{"formula": "BiSbTe3", "sg": "P2/m", "case": "two-dimensional (2D) nanosheet, 3-layer-thick film", "xc": "PBE+D3(BJ)", "mean distance to the nearest neighbour [Å]": 3.046, "height between the outermost atoms [Å]": 27.68, "mean spacing of the layers [Å]": 10.09}